DFT results

[GGA-PBEsol] monoclinic Al3GaN6Sc2 (Cm), under uniaxial strain of -0.5% in the [100] direction: average electron effective mass = 0.43 m₀
[GGA-PBE] rhombohedral LiNaNb2O6 (R32): lattice constant a = 5.399 Å, length of lattice vector c = 13.75 Å, ρ_calc = 4.474 g/cm3, average nearest-neighbour interatomic distance = 2.037 Å